DFT results

| crystal | space group | case | method | result |
|---|---|---|---|---|
| In3Zn2Li3Se4S4 | P2_1/m | - | HSE06 | calculated lowest direct bandgap 2.36 eV |
| Zr2Hf2RbN5 | R3m | - | r2SCAN | elongation ratio of the Wulff shape 1; Wulff area fraction of the main facet family 66 %; nanoparticle formation energy (size 5 nm) -1.578 eV per atom; Wulff shape sphericity Ψ 0.67 |
| NaCr4Ru(CO)20(C2HNF2)3(CN)F2 | P1 | - | r2SCAN+rVV10 | magnetic moment per atom 0.00 μB per atom |
| Na22Sb7S31 | P2 | - | HSE06 | calculated energy gap 1.65 eV |
| PdSe2O6 | P2_1/c | - | G0W0 from r2SCAN | offset of the lowest direct bandgap above the fundamental bandgap in one-shot GW before excitonic corrections 0.14 eV |
| MoSn31Se32 | Cm | - | r2SCAN+rVV10 | shear modulus μ 19 GPa; elastic modulus 47 GPa |
| K2Pb2(SO4)3 | I213 | - | r2SCAN | volume per atom 16.1 Å³/atom |
| Sc2YGe6SbTe12 | C2/m | (111) surface plane | r2SCAN | surface energy per unit area 0.31 J m-2 |